Simulation summary

AgCuIn intermetallic (P3m1) was studied in MACE-MPA-0 (machine-learned potential), where its E<sub>f</sub> equals 0.14 eV per atom.
CuNiSn<sub>2</sub> intermetallic (P-3m1) was studied in PET-OMat-S (machine-learned potential), where its E<sub>f</sub> equals -0.14 eV per atom.
ZrTiGe<sub>2</sub> (zirconium titanium germanide) (Cmmm) was studied in r²SCAN+rVV10 (remark: doubtful: it includes the strain energy of another functional's geometry), where its E<sub>f</sub> equals -0.58 eV per atom.
Hf<sub>5</sub>FeSb<sub>2</sub> (hafnium iron antimonide) (I4/mcm) was studied in GGA-PBE, where its E<sub>f</sub> equals -0.42 eV per atom.
SnVS<sub>4</sub> (tin vanadium sulfide) (P-6m2) was studied in WC (remark: doubtful: it includes the strain energy of another functional's geometry), where its E<sub>f</sub> equals -0.59 eV per atom.
Within GGA-PBEsol, Fe<sub>2</sub>PtNi<sub>9</sub> intermetallic (Cmmm) is found to have an E<sub>f</sub> of -0.06 eV per atom.
Within PET-MAD-S 1.6 (machine-learned potential), Sn2NF4Br (Pmmm) is found to have an E<sub>f</sub> of -1.23 eV per atom.
Within GGA-PBE, Al<sub>3</sub>PAs<sub>2</sub> (C222) is found to have an E<sub>f</sub> of -0.53 eV per atom.
Within revPBE, TaNb<sub>2</sub>ZrN<sub>4</sub> (tantalum niobium zirconium nitride) (R3m) is found to have an E<sub>f</sub> of -1.22 eV per atom.
Within revPBE, WMoSi<sub>4</sub> (tungsten molybdenum silicide) (P2) (remark: doubtful: it includes the strain energy of another functional's geometry) is found to have an E<sub>f</sub> of -0.34 eV per atom.
Within SevenNet-0 (machine-learned potential), In<sub>3</sub>GaSb<sub>4</sub> (indium gallium antimonide) (P-43m) is found to have an E<sub>f</sub> of -0.12 eV per atom.
Within PBEsol+D3(BJ), CdBr<sub>2</sub> (cadmium bromide) (P-3m1) (remark: doubtful: it includes the strain energy of another functional's geometry) is found to have an E<sub>f</sub> of -1.09 eV per atom. As measured, CdBr2 (C19, R-3m) has a formation enthalpy of -316.2 kJ/mol (298.15 K).